Computed values

Formula; Space group; Theory; Volume [Å³ per atom]
Cr₂Ir₃Zn; P4/mmm; MACE-MPA-0 (machine-learned potential); 13.5